DFT results

Task: estimate the DFT (PBE) result for Co3Mn2HoAs3 in Cmcm, #63.
Answer: lattice constant a 3.638 angstrom, unit-cell parameter b 12.26 angstrom and c-axis length 11.99 angstrom